Crystal & Case & Theory & Remark & Result \\
\hline
the aqueous cleavage of the Ge-O bond of GeH3-OH by OH⁻ & 3 further explicit waters, etchant at 1 mol/L, associative path & ωB97M-V/C-PCM//B3LYP-D4 & this method missed its lab check & Gibbs free energy of association of the separated reactants into the reactant complex at 25 °C 5.7 kJ/mol; first transition-state free energy with respect to infinitely separated reactants (germanium–oxygen bond formation and hydrogen transfer, 25 °C) 32.1 kJ/mol; Gibbs free energy of the intermediate (adduct) relative to the separated reactants at 25 °C 21.8 kJ/mol; free energy of the second transition state (Ge–O bond breaking and hydrogen transfer) with respect to the isolated reactants at 25 °C 32.2 kJ/mol; free energy of the product complex with respect to the isolated reactants at 25 °C 4.2 kJ/mol \\
aqueous-phase oxidation of the silicon–germanium bond in Si(OH)$_{3}$-GeH$_{3}$ (a model cluster for SiGe) using H$_{2}$O$_{2}$ as the oxidant along with NH$_{3}$ & +3 explicit H2O, [preassociated etchant] = 1 M, stepwise oxidation & ωB97M-V/C-PCM//B3LYP-D4 & this method missed its lab check & Gibbs free energy of association of the separated reactants into the reactant complex at 25 °C 25.3 kJ/mol; ΔG of TS1 for Si-O bond formation at 25 °C with respect to the separate reactants 50.6 kJ/mol; Gibbs free energy of the intermediate (adduct) relative to the separated reactants at 25 °C 40.3 kJ/mol; ΔG‡ of TS2 measured from the separated reactants at 25 °C (Ge–O formation with Si–Ge and O–O scission and H transfer) 57.6 kJ/mol; free energy of the product complex with respect to the isolated reactants at 25 °C -436.0 kJ/mol \\
aqueous Sn-O scission with HF$_{2}$⁻ as the etching species (Sn(OH)$_{3}$-OSn(OH)$_{3}$ cluster for SnO$_{2}$) & with 2 extra explicit water molecules and 1 M etchant, route where the new group first attaches to the metal & LC-ωPBE-D3(BJ)/SMD//B3LYP-D4 & this method missed its lab check; includes the metal's uptake of water; the metal may hold too few waters; forms with a further bridge, which can be much lower, were left out & Gibbs free energy of association of the separated reactants into the reactant complex at 25 °C -42.8 kJ/mol; first transition-state free energy with respect to infinitely separated reactants (tin–fluorine bond formation and hydrogen transfer, 25 °C) -29.5 kJ/mol; Gibbs energy change at 25 °C from the separated reactants to the first intermediate (bond uncleaved, metal bearing a new group other than water) -91.8 kJ/mol; Gibbs free energy change ΔG on going from the separated reactants to the second TS (Sn–F bond formation) at 25 °C -78.0 kJ/mol; Gibbs free energy change at 25 °C from the separated reactants to the second intermediate, with the bond intact and a new non-water ligand on the metal center -140.5 kJ/mol; Gibbs energy ΔG of the Sn–O bond-breaking transition state TS3 at 25 °C referenced to infinitely separated reactants -84.5 kJ/mol \\
the aqueous cleavage of the Si-O bond of SiF3-OAl(OH)2(H2O) (a cluster model of a silicate of Al) by F⁻ & 3 further explicit waters, etchant at 1 mol/L, associative path & ωB97M-V/C-PCM//B3LYP-D4 & this method missed its lab check; includes the metal's uptake of water; the metal may hold too few waters; forms with a further bridge, which can be much lower, were left out & Gibbs free energy of association of the separated reactants into the reactant complex at 25 °C -31.7 kJ/mol; ΔG of TS1 for Si-F bond formation at 25 °C with respect to the separate reactants -20.1 kJ/mol; Gibbs free energy of the first intermediate (adduct) relative to the separated reactants at 25 °C -42.0 kJ/mol; ΔG‡(TS2, H transfer) measured from the separated reactants at 25 °C -30.7 kJ/mol; ΔG of the second intermediate vs. separated reactants (adduct, 25 °C) -36.6 kJ/mol; Gibbs energy of the third activated complex (Si-O bond forming) minus the summed Gibbs energies of the individual reactants at 25 °C -26.4 kJ/mol \\
Ge–H bond oxidation in Ge(GeH$_{3}$)F$_{2}$-H (germanium cluster model) by aqueous peracetic acid (PAA) & stepwise oxidation mechanism, 3 additional explicit waters, etchant concentration 1 mol/L & r2SCAN-D4/SMD//B3LYP-D4 & this method missed its lab check & Gibbs free energy of association of the separated reactants into the reactant complex at 25 °C 22.5 kJ/mol; Gibbs free energy of the intermediate (adduct) relative to the separated reactants at 25 °C 31.6 kJ/mol; ΔG‡ of TS2 for H transfer with O–H formation, Ge–H cleavage and O–O cleavage at 25 °C, measured from the separated reactants 68.6 kJ/mol; free energy of the product complex with respect to the isolated reactants at 25 °C -364.9 kJ/mol \\
wet-etch step in which H$_{3}$PO$_{4}$ in water breaks the Si-O bond of the SiO$_{2}$ cluster model Si(OH)$_{3}$-OSi(OH)$_{3}$ & no additional explicit H2O molecules, 1 mol/L etchant, associative route & LC-ωPBE-D3(BJ)/SMD//B3LYP-D4 & this method missed its lab check & Gibbs free energy of association of the separated reactants into the reactant complex at 25 °C -4.9 kJ/mol; first transition-state free energy with respect to infinitely separated reactants (silicon–oxygen bond formation and hydrogen transfer, 25 °C) 72.7 kJ/mol; Gibbs free energy of the intermediate (adduct) relative to the separated reactants at 25 °C 65.0 kJ/mol; free energy of the product complex with respect to the isolated reactants at 25 °C 17.6 kJ/mol \\
wet-etch step in which HBr in water breaks the Ge-Se bond of the GeSe cluster model GeH$_{2}$(OH)-SeGeH$_{3}$ & microsolvated by 3 additional H2O, c(preassociated etchant) = 1 mol/L, direct path without an adduct & ωB97M-V/SMD//B3LYP-D4 & this method missed its lab check & Gibbs free energy of association of the separated reactants into the reactant complex at 25 °C 10.8 kJ/mol; free energy of the product complex with respect to the isolated reactants at 25 °C 40.0 kJ/mol \\
acidic In–O hydrolysis (cluster: In(OH)F(H$_{2}$O)-OIn(OH)$_{2}$(H$_{2}$O), model for: In$_{2}$O$_{3}$, etchant: aq. H$_{3}$O⁺) & 3 extra explicit H2O, [etchant] = 1 M, hydrolysis pathway & LC-ωPBE-D3(BJ)/SMD//B3LYP-D4 & this method missed its lab check; includes the metal's uptake of water; the metal may hold too few waters; forms with a further bridge, which can be much lower, were left out & Gibbs free energy of association of the separated reactants into the reactant complex at 25 °C -86.2 kJ/mol; ΔG‡ (In–O cleavage, 25 °C, vs. separated reactants) -47.5 kJ/mol; free energy of the product complex with respect to the isolated reactants at 25 °C -66.9 kJ/mol \\
wet-etch step in which HCl in water breaks the In-O bond of the In$_{2}$O$_{3}$ cluster model In(OH)$_{2}$(H$_{2}$O)-OIn(OH)$_{2}$(H$_{2}$O) & explicit solvation by 3 extra waters, 1 molar etchant in preassociated form, bond from metal to entering group formed first & PBE0-D3(BJ)/SMD//B3LYP-D4 & this method missed its lab check; includes the metal's uptake of water; the metal may hold too few waters; forms with a further bridge, which can be much lower, were left out & Gibbs free energy of association of the separated reactants into the reactant complex at 25 °C -91.1 kJ/mol; ΔG of the intermediate vs. separated reactants (bond intact, new ligand other than H2O on the metal, 25 °C) -106.2 kJ/mol; G(TS2) − G(separated reactants) for the In–O bond-breaking step at 25 °C -80.0 kJ/mol \\
wet-etch step in which H$_{3}$PO$_{4}$ in water breaks the Si-O bond of the SiO$_{2}$ cluster model Si(OH)$_{2}$F-OSiH$_{3}$ & associative path, 1 extra explicit water, 1 M etchant & ωB97M-V/C-PCM//B3LYP-D4 & this method missed its lab check & Gibbs free energy of association of the separated reactants into the reactant complex at 25 °C 13.3 kJ/mol; ΔG of TS1 for Si-O bond formation at 25 °C with respect to the separate reactants 26.3 kJ/mol; Gibbs free energy of the first intermediate (adduct) relative to the separated reactants at 25 °C 19.2 kJ/mol; ΔG‡(TS2, H transfer) measured from the separated reactants at 25 °C 60.8 kJ/mol; ΔG of the second intermediate vs. separated reactants (adduct, 25 °C) 50.2 kJ/mol; free energy of the product complex with respect to the isolated reactants at 25 °C 39.7 kJ/mol \\
aqueous Sc-N scission with OH⁻ as the etching species (ScF$_{2}$(H$_{2}$O)-NHSc(OH)$_{2}$(H$_{2}$O) cluster for ScN) & 3 extra explicit H2O, [etchant] = 1 M, hydrolysis pathway & ωB97M-V/C-PCM//B3LYP-D4 & this method missed its lab check; includes the metal's uptake of water; the metal may hold too few waters; forms with a further bridge, which can be much lower, were left out & Gibbs free energy of association of the separated reactants into the reactant complex at 25 °C -144.5 kJ/mol; Gibbs free energy of the TS relative to separated reactants, Sc-N cleavage with H transfer, at 25 °C -95.4 kJ/mol; free energy of the product complex with respect to the isolated reactants at 25 °C -201.2 kJ/mol \\
hydrated HF$_{2}$⁻ cleaving the Si-Si bond of Si(OH)$_{3}$-SiH$_{2}$CH$_{3}$, a cluster model of C-doped Si & 3 added explicit waters, c(etchant) = 1 mol/L, along the associative path & ωB97M-V/SMD//B3LYP-D4 & this method missed its lab check & Gibbs free energy of association of the separated reactants into the reactant complex at 25 °C 10.5 kJ/mol; first transition-state free energy with respect to infinitely separated reactants (silicon–fluorine bond formation and hydrogen transfer, 25 °C) 55.0 kJ/mol; Gibbs free energy of the intermediate (adduct) relative to the separated reactants at 25 °C 26.7 kJ/mol; ΔG(TS2) vs. separated reactants (Si-Si breaks, H transfer, 25 °C) 84.8 kJ/mol; free energy of the product complex with respect to the isolated reactants at 25 °C -111.5 kJ/mol \\